Q: What does r2SCAN+rVV10 give for cerium-doped ZrO2 in the polar Pca2_1 phase, Ce on 12.5% of cation sites ((001) growth plane, 0% biaxial strain, disorder represented by a single quasi-random Zr28Ce4O64 supercell)?
A: The mean Born effective charge of Ce is 5.57 e, the mean Born effective charge of Zr is 5.44 e and the mean Born effective charge of O is -2.73 e.

Task: estimate the DFT (LDA) result for polar orthorhombic (Pca21) ZrO2 with Mg on 3.12% of the cation sites and W on 3.12% of the cation sites (fully relaxed, one Zr30MgWO64 special quasirandom structure (SQS), single-domain, x_1 along the long axis and x_3 along P, with P referenced to fluorite) (remark: not checked against measurements).
Answer: elastic constant C11 384 GPa, elastic constant C22 383 GPa, elastic constant C33 365 GPa, elastic constant C23 128 GPa, elastic constant C13 121 GPa and elastic constant C12 157 GPa

Task: estimate the r2SCAN+rVV10 result for polar orthorhombic (Pca21) Hf0.5Zr0.5O2 (Hf16Zr16O64 SQS (one configuration), (111) film strained biaxially by -1%, collective polarization reversal, anions crossing the cation planes, Pbcm-mediated) (remark: this method missed its lab check; real films switch at far lower fields).
Answer: intrinsic coercive field from the path's steepest slope (forward) 15.3 MV/cm and intrinsic coercive field from the path's steepest slope (backward) 15.4 MV/cm

Q: What does PBEsol ΔSCF on r2SCAN geometries give for F on O's site next to a vacancy of N in Si2N2O in Cmc21 (charge -2, atom: F with 1 Si at 1.71 Å, part of the defect) (remark: such values missed their lab check, which had only other elements)?
A: The core-level F 1s binding-energy shift (relative to F on O's site at charge +1) is -5.80 eV.

Task: estimate the r2SCAN+rVV10 result for BuNH2 adsorbed on bare TiN(100) (coverage 0.86 per nm², intact) (remark: this method missed its lab check).
Answer: adsorption energy (negative if bound) -1.34 eV

Task: estimate the transition-state theory on RPBE//r2SCAN+rVV10 result for the etch step (*N)2SiF2 + H2O(g) → (*N)SiF2(OH) + *NH (H2O breaking the Si-N back bond; once the site has reacted with 1 HF) on amorphous Si3N4 with 4.3 F and 4.3 NH per nm² (reactant-state bonds at one Si centre: r(Si–F) = 1.58/1.58 Å, r(Si–N) = 1.73/1.74 Å, cell area = 1.16 nm²) (remark: r2SCAN+rVV10 missed its lab check on barriers; its edge-sharing tetrahedra may be unusually reactive; one patch of a glass that a learned potential made; one site of one small amorphous model; the surface is metastable, as it has a lower form).
Answer: log10 of the rate of crossing the barrier in s⁻¹ (from the gas at 1 Torr, per free site, 25 °C) -20.7, log10 of the rate of crossing the barrier in s⁻¹ (from the gas at 1 Torr, per free site, 250 °C) -11.0, log10 of the rate of crossing the barrier in s⁻¹ (from the gas at 1 Torr, per free site, 600 °C) -5.7 and log10 of the rate constant of crossing the barrier in s⁻¹ (from the adsorbed state, 25 °C) -12.8

Task: estimate the harmonic transition-state theory on optB88-vdW//rev-vdW-DF2 result for H2* → 2 H* on I-precovered Ir(111) (6.8 I/nm²) (cell cross-section 1.03 nm^2) (remark: the same calculation in rev-vdW-DF2 missed its lab check on clean surfaces' barriers; an adsorbed state may be short-lived; getting through the layer probably has a higher barrier; no saddle was found on the path).
Answer: log10 of the forward rate constant in s⁻¹ (200 °C) 7.3, log10 of the forward rate constant in s⁻¹ (300 °C) 7.9 and log10 of the forward rate constant in s⁻¹ (400 °C) 8.3

Q: What does r2SCAN+rVV10 give for one H2 molecule on free-standing graphene with a divacancy whose 4 rim atoms are replaced by N (dissociated and chemisorbed) (remark: one such state, which may not be the lowest)?
A: The distance of its centre of mass from the sheet's mid-plane is 0.00 Å, the lateral distance of its centre of mass from the defect's centre is 0.00 Å, the Bader charge of the molecule's atoms together is 1.13 e, the shortest distance from the molecule's H to the sheet's N is 1.04 Å, the H-H distance between the molecule's formerly bonded atoms is 2.116 Å and the largest displacement of an atom of the sheet is 0.16 Å.

Task: estimate the r2SCAN ΔSCF on r2SCAN+rVV10 geometries result for a C atom (bonded to 3 H and C; one of 2 alike) of intact adsorbed AlMe2(OiPr) on amorphous InGaZnO4 bearing 6.9 OH groups per square nanometer (adsorbed at an areal density of 0.86/nm²) (remark: not checked against measurements; one small patch, and a learned potential made the glass; the surface is metastable, as it has a lower form; a bond of the surface opens).
Answer: core-level C 1s binding-energy shift (relative to C bonded to 3 H and C in gaseous AlMe2(OiPr)) -0.87 eV, initial-state part of the C 1s shift (relative to C bonded to 3 H and C in gaseous AlMe2(OiPr)) 0.03 eV and final-state (screening) part of the C 1s shift (relative to C bonded to 3 H and C in gaseous AlMe2(OiPr)) -0.90 eV

Task: estimate the transition-state theory on r2SCAN+rVV10 result for the reaction Hf(NEtMe)4 → Hf(NEtMe)3* + NEtMe* (Hf(NEtMe)4 = tetrakis(ethylmethylamido)hafnium) at a full inhibitor layer of ethanol (bound by EtOH → C2H5O* + ½ H2; 6.7 per nm²), less one molecule per cell, on bare W(110) slab (1.48 nm² surface unit cell, gas-phase pressure of 10 Pa) (remark: not checked against measurements; a higher saddle may lie on the way; from a constrained structure, not a true saddle; the reference layer relaxed to a lower form; with estimated vibrations).
Answer: log10 of the prefactor of the reaction from the adsorbed state in s⁻¹ (250 °C) 9.6 and log10 of the rate constant of the reaction from the adsorbed state in s⁻¹ (250 °C) -23.6

Task: estimate the scalar-relativistic MP2 result for a free pair of neutral rhodium and lanthanum atoms (lowest-energy state found, with respect to the isolated atoms) (remark: not checked against measurements; less sure, as one determinant describes the pair poorly).
Answer: interaction energy (0.8 Å apart) 673.3 eV and interaction energy (1.5 Å apart) 14.95 eV

Task: estimate the PBE0-D3(BJ)/SMD//B3LYP-D4 result for the aqueous cleavage of the Ge-Ge bond of GeH2(GeH3)-GeH3 (a cluster model of germanium) by H2F3⁻ (3 further explicit waters, etchant at 1 mol/L, an alternative to the lowest path found, direct path with no adduct) (remark: this method missed its lab check; ωB97M-V's barriers for Ge and SiGe are far above those from measured etch rates).
Answer: Gibbs energy barrier at 25 °C (largest rise from the reactants or any minimum reached first) 155.6 kJ/mol

Q: What does scalar-relativistic LDA give for an isolated pair of neutral Be and K atoms (lowest electronic state found, relative to the separate atoms) (remark: not checked against measurements)?
A: The interaction energy (0.07 Å apart) is 9805.6 eV, the interaction energy (0.1 Å apart) is 5823.1 eV, the interaction energy (0.125 Å apart) is 4108.4 eV, the interaction energy (0.15 Å apart) is 3054.3 eV, the interaction energy (0.2 Å apart) is 1866.1 eV and the interaction energy (0.25 Å apart) is 1223.3 eV.

Task: estimate the PBE0-D3(BJ)/SMD//B3LYP-D4 with 12 explicit outer waters result for the equilibrium [FeCl2(H2O)4](aq) + Cl⁻(aq) ⇌ [FeCl3(H2O)3]⁻(aq) + H2O (remark: the same calculation in ωB97M-V/SMD missed its lab check; the method's mean absolute error on like measurements is 2.2 log units).
Answer: log10 of the binding constant at 25 °C -2.1

Task: estimate the r2SCAN+rVV10 result for AlMe2Cl adsorbed on hydroxylated MgO(111), with 13.1 bridging OH per nm² (undissociated, 1.09 molecules/nm²) (remark: not checked against measurements; counts from the monomer, though the vapour can be largely dimers).
Answer: adsorption energy (negative if bound) -2.06 eV

Q: What does PBEsol on r2SCAN geometries give for an interstitial Ca atom in sp²-bonded a-BN (charge state 0, averaged over the lowest-energy site in each cell) (remark: not checked against measurements; the glass is a bond-switching model; the guest binds to a flaw of the glass in some cells; the glass settled further in some cells)?
A: The solution energy (against bulk Ca) is -2.56 eV and the solution energy (against a free Ca atom) is -4.67 eV.